At the r2SCAN level, ZrNiCuSi2 [P4/nmm] shows a volumetric mass density of 6.43 g/cc, an energy relative to the most stable decomposition products of 13 meV/atom, a cohesive energy E$_{c}$ of 5.40 eV atom⁻¹ and a N(E$_{F}$) of 0.41 per eV per atom.

According to r2SCAN, ScGaO$_{3}$ [P6$_{3}$cm] has a volumetric mass density of 4.97 g/cc, an energy relative to the most stable decomposition products of -1 meV/atom and a cohesive energy E$_{c}$ of 6.05 eV atom⁻¹.

According to r2SCAN+rVV10, PtPb$_{2}$ [I4/mcm] has a volumetric mass density of 14.43 g/cc, an energy relative to the most stable decomposition products of 45 meV/atom, a cohesive energy E$_{c}$ of 4.28 eV atom⁻¹ and a N(E$_{F}$) of 0.46 per eV per atom.

According to PBE, Na$_{2}$SiTeO$_{6}$ [P$\bar{1}$] has a volumetric mass density of 4.13 g/cc, an energy relative to the most stable decomposition products of 60 meV/atom and a cohesive energy E$_{c}$ of 4.54 eV atom⁻¹.